Simulation summary

formula	symmetry	method	result
K2SO4	Pnma	RPBE	highest phonon frequency as q → 0 including the nonanalytic term 1116 cm^-1
CsCl-type YAu	-	rev-vdW-DF2	formation enthalpy -0.91 eV/atom